Calculated properties

At the rigid-ion Morse (force field) level, orthorhombic Zn2MgO3 in #36 (ordered Cmc21 structure with 56% unlike-atom pairs) shows an E_rel (reference: Cmc21 ordering, 33% unlike pairs) of -0.322 meV per atom.